DFT results

tetragonal AgGa2InS4 (I4/m); PET-OMat-S (machine-learned potential); volume 23.0 Å³ per atom
layered LiO2Rh; MACE-MPA-0 (machine-learned potential); volume 9.8 Å³ per atom